Calculated properties

With r2SCAN meta-GGA, we obtain for CrRuIr6 (P4/mmm) a D(E) averaged from about 0.4 eV below to about 0.4 eV above E_F of 0.867 states/eV per atom, a spin polarization near the Fermi level of 8.01 % and a largest single-site spin moment (m_max) of 2.546 μ_B.

With rVV10+SOC, we obtain for LaRuIrAsP (C2221) an E_form of -0.78 eV atom⁻¹.

With DFT (PBEsol), we obtain for a (110)-oriented surface of ScNi (Pm-3m) (d_slab = 4.4 Å) an E_surf of 1.37 J/m^2.

Calculations on neutral Co on the Pt site (Co_Pt) (next to 4 Co and 8 Pt) in MnCoPt6 (P4/mmm) (32-atom supercell, elemental reference states) with PET-OMat-S (machine-learned potential) (remark: not the ground state) yield an E_form of 0.01 eV.

Calculations on Zr incorporated on the vanadium sublattice (Zr_V) (site 2 of 2) in V4InC2Sb (P-6m2) (site fraction 1/16) with HSE06 hybrid DFT yield a substitution energy of -0.45 eV.

With DFT (PBEsol), we obtain for Ta5Co (Cmmm) a volume of 16.4 A^3/atom.

With DFT-LDA, we obtain for the (010) surface of MgZn4O5 (Immm) (4.3 Å film) an IP of 5.26 eV.

Calculations on a (110)-oriented surface of Fe7Co (Fmmm) (d_slab = 9.9 Å) with DFT (PBEsol) (remark: doubtful) yield a D(E) averaged from about 0.2 eV below to about 0.2 eV above E_F of 1.477 states/eV per atom, a spin polarization near the Fermi level of 0.92 % and a largest single-site spin moment (m_max) of 2.128 μ_B.

With DFT (PBEsol), we obtain for Pb incorporated on the In sublattice (Pb_In) in L12 Pt3In (dopant: Pb, 12.5%) a D(E) averaged from about 0.4 eV below to about 0.4 eV above E_F of 0.658 states/eV per atom.

Calculations on a neutral Se vacancy defect (v_Se) (site 1 of 2) in ordered CdS0.5Se0.5 (I212121) (32-atom host supercell) with DD-RSH-CAM yield a calculated width of the largest electronic gap close to E_F of 1.964 eV and a calculated energy gap between occupied and unoccupied states of 1.964 eV.

With HSE06 hybrid DFT, we obtain for a (11-20)-oriented surface of Pt2AuCu (P63/mmc) (d_slab = 4.1 Å) a work function Φ of 4.76 eV.

With DFT (PBEsol), we obtain for a neutral Pd vacancy defect (v_Pd) (site 1 of 4) in NbFe2Pd9 (P4/mmm) (48-atom host supercell) (remark: not the ground state) a D(E) averaged from about 0.4 eV below to about 0.4 eV above E_F of 0.882 states/eV per atom, a spin polarization near the Fermi level of -45.04 %, a net μ_spin per cell of 35.08 μ_B and a largest single-site spin moment (m_max) of 3.410 μ_B.

With r2SCAN meta-GGA, we obtain for a (100)-oriented surface of MnNi4Ge (C2/m) (d_slab = 15.0 Å) an E_surf of 2.25 J/m^2.

Calculations on a (001)-oriented surface of NaAsS2 (C2/c) (d_slab = 8.2 Å) with r2SCAN meta-GGA yield an IP of 5.12 eV.

With PET-OMAD-S (machine-learned potential), we obtain for B20 RuGe a volume of 14.0 A^3/atom.

Calculations on Rb2Co2NiS4 (Fmmm) with vdW-DF2 yield a magnetic moment of 0.22 μ_B/atom.